At the HISS level, a (100)-oriented slab of CuIr (about 11 Å thick ({111} on the underlying cubic axes), with Pt for the outermost Cu) shows an electron work function of 5.54 eV.